| Formula | Space group | System | Theory | Remark | Result |
|---|---|---|---|---|---|
| cubic GdNiSb | - | Co incorporated on the Ni sublattice, 1 in 8 | DFT-PBEsol | - | a-axis lattice constant 6.310 angstrom; mean distance between the dopant and its 8 nearest neighbours 2.719 angstrom; ΔV_atom/V_atom 0.010 % |
| tetragonal Co₂CuAl₃ | P4/mmm | - | DFT-r2SCAN | - | lowest zone-center optical phonon frequency (negative if imaginary) 140.4 cm^-1 |
| VTaCSe2 | P3m1 | sheet, 1 layer | HSE06+D3(BJ) | doubtful: it includes the strain energy of another functional's geometry | ΔHf -0.71 eV atom⁻¹ |
| monoclinic ordered SrAs₁.₅P₁.₅ | Cm | - | MACE-MPA-0 (machine-learned potential) | - | polycrystalline shear wave velocity 2.404 km/s; Debye characteristic temperature from elastic data 276.9 K |
| tetragonal Sr₂Rh₃PdGe₄ | P-4m2 | neutral Rh monovacancy (5-fold site), 30-atom cell, from the pure elements | DFT-r2SCAN | - | E_form 1.50 eV |
| orthorhombic ordered Nb₂WSi₁.₅Ge₀.₅ | Amm2 | - | DFT (LDA) | - | average volume per atom 15.2 Å^3/atom |
| tetragonal Mn₅NiS₈ | I-4m2 | Co incorporated on the Mn sublattice (6-fold site), 1 in 10 | optB88-vdW | doubtful: it includes the strain energy of another functional's geometry | ΔE_sub 0.54 eV |
| orthorhombic HfMoGe | Pnma | - | DFT-PBEsol | - | electronic density of states near the Fermi level (within about 0.4 eV) 0.461 states/eV per atom |
| rhombohedral SrCa₃MgIn₃ | R3m | - | DFT-r2SCAN | - | calculated density 3.986 g/cm3; average nearest-neighbor distance 3.321 angstrom; a-axis lattice constant 5.531 angstrom; lattice constant c 27.21 angstrom; mean Sr–neighbor distance (8 nearest neighbors) 3.451 angstrom; mean Ca–neighbor distance (8 nearest neighbors) 3.376 angstrom |
| hexagonal SrAu₄Zn₆ | P-6m2 | neutral Zn monovacancy (11-fold site), 33-atom cell, from the pure elements | DFT-HSE06 | doubtful: it includes the strain energy of another functional's geometry | E_form 0.85 eV |
| Fe2Se2S | C2 | - | DFT-PBEsol | - | electronic density of states near the Fermi level (within about 0.4 eV) 0.817 states/eV per atom; formation energy referenced to the R-3c phases of Fe₂Se₃ and Fe₂S₃ 14.13 meV atom⁻¹ |
| tetragonal SrY₃In₄ | P4/mmm | neutral antisite Y on the In sublattice, 32-atom cell, from the pure elements | DFT-r2SCAN | doubtful | E_form 1.32 eV |
| orthorhombic Sr₂Mg₅Ag₅ | Pmmm | - | DFT-PBEsol | - | ΔHf -0.22 eV atom⁻¹ |
| BaCa2Br6 | P-31m | (11-20) surface, 11.0 Å film | HSEsol | - | calculated minimum direct band gap 5.441 eV |
| Bi2S2Te | R-3m | sheet, 1 layer | HISS+SOC | - | calculated minimum direct band gap 0.692 eV |
| orthorhombic Zr₅C₄N | Immm | - | optB86b-vdW | - | electronic density of states near the Fermi level (within about 0.4 eV) 0.179 states/eV per atom |
| tetragonal BaLaAu₄ (100) surface | I-4m2 | 8.4 Å film | r2SCAN+SOC | doubtful: it includes the strain energy of another functional's geometry | γ_surf 0.82 J m-2 |
| PtAs | P-3m1 | Ni substituting for Pt, 1 in 18 | DFT-r2SCAN | - | electronic density of states near the Fermi level (within about 0.4 eV) 0.390 states/eV per atom |
| Ti2CoPd | Cmmm | - | DFT-HSE06 | - | calculated band gap 0.00 eV |
| LiZrCoGe | F-43m | neutral Ge-on-Li antisite, 32-atom cell, from the pure elements | r2SCAN+rVV10 | - | E_form 3.05 eV |
| LaCuSO | R3m | - | PBEsol0 | - | median of the energy distribution of optical transitions 7.502 eV |
| hexagonal CaCuBi (10-10) surface | P-62m | 12.4 Å film | HISS | doubtful | EA 2.55 eV |
| orthorhombic La₂AlSi (010) surface | Pmc2₁ | 6.1 Å film | DFT-r2SCAN | - | work function Φ 3.18 eV |
| C49 TiSi2 | Cmcm | neutral Ti vacancy, 30-atom cell | DFT-PBEsol | - | electronic density of states near the Fermi level (within about 0.4 eV) 0.287 states/eV per atom |
| rhombohedral Ba₂PdSe (11-20) surface | R-3m | 4.6 Å film | DFT-HSE06 | - | γ_surf 0.45 J m-2 |
| rhombohedral Li₂OsCl₆ | R-3 | Ta incorporated on the Os sublattice, 1 in 4 | DFT (LDA) | - | electronic density of states near the Fermi level (within about 0.4 eV) 0.419 states/eV per atom; spin polarization near the Fermi level -59.47 %; net magnetic moment of the simulation cell (spin only) 5.001 μB; maximum spin magnetic moment on a single atom 1.194 μB |
| rhombohedral Hf₃Zr₄TaN₈ | R-3m | Pb incorporated on the Zr sublattice (site 1 of 2), 1 in 8 | r2SCAN+rVV10 | - | ΔE_sub 6.37 eV |
| trigonal Sn₅Ge₃Si₄ | P3m1 | neutral Si monovacancy (site 1 of 4), 36-atom cell, from the pure elements | DFT-r2SCAN | doubtful: a label or description may not fit the structure that was computed | E_form 0.35 eV |
| orthorhombic Sc₂IrCoGa₄ (010) surface | Amm2 | 8.1 Å film | DFT-r2SCAN | - | calculated band gap 0.00 eV |
| hexagonal WS₃ (tungsten(VI) sulfide) | P6/mmm | - | LAK | - | calculated band gap 0.00 eV |
| orthorhombic ordered Mg₀.₅Zn₀.₅O | Cmmm | neutral Zn monovacancy (site 2 of 2), 24-atom cell, from the pure elements | DFT (LDA) | doubtful: it includes the strain energy of another functional's geometry | E_form 4.54 eV |
| cubic Ra₂SrPtO₆ | Fm-3m | - | mBEEF | doubtful: it includes the strain energy of another functional's geometry | ΔHf -2.07 eV atom⁻¹ |